Task: estimate the SevenNet-l3i5 (machine-learned potential) result for cubic GaBeB (F$\bar{4}$3m).
Answer: isotropic aggregate V$_{P}$ 7.095 km s⁻¹, aggregate shear-wave velocity V$_{S}$ 2.452 km s⁻¹ and Debye temperature from elastic constants 381.9 K

Task: estimate the PET-OMat-S (machine-learned potential) result for cubic CoRuMo$_{6}$ (Pm$\bar{3}$).
Answer: isotropic aggregate V$_{P}$ 6.171 km s⁻¹, aggregate shear-wave velocity V$_{S}$ 3.130 km s⁻¹ and Debye temperature from elastic constants 423.9 K

Q: What does GGA-PBEsol give for triclinic Ga$_{4}$Ca$_{2}$Se$_{5}$S$_{3}$ (P1)?
A: The isotropic aggregate V$_{P}$ is 4.023 km s⁻¹, the aggregate shear-wave velocity V$_{S}$ is 2.308 km s⁻¹ and the Debye temperature from elastic constants is 267.1 K.

Task: estimate the PET-OMAD-S (machine-learned potential) result for monoclinic Al$_{2}$In$_{3}$AsN$_{2}$P$_{2}$ (Cm).
Answer: isotropic aggregate V$_{P}$ 5.440 km s⁻¹, aggregate shear-wave velocity V$_{S}$ 2.879 km s⁻¹ and Debye temperature from elastic constants 358.5 K

Task: estimate the r²SCAN result for orthorhombic Eu$_{4}$SSe$_{2}$Te (Cmmm).
Answer: isotropic aggregate V$_{P}$ 3.673 km s⁻¹, aggregate shear-wave velocity V$_{S}$ 2.235 km s⁻¹ and Debye temperature from elastic constants 238.3 K

Q: What does GGA-PBEsol give for orthorhombic Ni$_{3}$YSi$_{2}$ (Cmmm)?
A: The isotropic aggregate V$_{P}$ is 6.566 km s⁻¹, the aggregate shear-wave velocity V$_{S}$ is 3.641 km s⁻¹ and the Debye temperature from elastic constants is 508.6 K.

Q: What does GGA-PBEsol give for monoclinic Ag$_{2}$KCs$_{3}$Sb$_{2}$ (Pm)?
A: The isotropic aggregate V$_{P}$ is 2.275 km s⁻¹, the aggregate shear-wave velocity V$_{S}$ is 1.168 km s⁻¹ and the Debye temperature from elastic constants is 115.3 K.

Task: estimate the PET-OMat-S (machine-learned potential) result for cubic AlPtTiLi (F$\bar{4}$3m).
Answer: isotropic aggregate V$_{P}$ 5.491 km s⁻¹, aggregate shear-wave velocity V$_{S}$ 3.147 km s⁻¹ and Debye temperature from elastic constants 427.2 K

Task: estimate the MACE-MPA-0 (machine-learned potential) result for cubic CdInYLa (F$\bar{4}$3m).
Answer: isotropic aggregate V$_{P}$ 3.478 km s⁻¹, aggregate shear-wave velocity V$_{S}$ 1.809 km s⁻¹ and Debye temperature from elastic constants 196.9 K

Task: estimate the r²SCAN result for W3Cr (Pm-3n).
Answer: isotropic aggregate V$_{P}$ 5.504 km s⁻¹, aggregate shear-wave velocity V$_{S}$ 2.974 km s⁻¹ and Debye temperature from elastic constants 400.5 K

Task: estimate the PET-OMAD-S (machine-learned potential) result for cubic SrBaSi (F$\bar{4}$3m).
Answer: isotropic aggregate V$_{P}$ 3.045 km s⁻¹, aggregate shear-wave velocity V$_{S}$ 1.552 km s⁻¹ and Debye temperature from elastic constants 153.7 K

Q: What does r²SCAN give for rhombohedral CuPd (R$\bar{3}$m)?
A: The isotropic aggregate V$_{P}$ is 4.960 km s⁻¹, the aggregate shear-wave velocity V$_{S}$ is 2.474 km s⁻¹ and the Debye temperature from elastic constants is 347.8 K.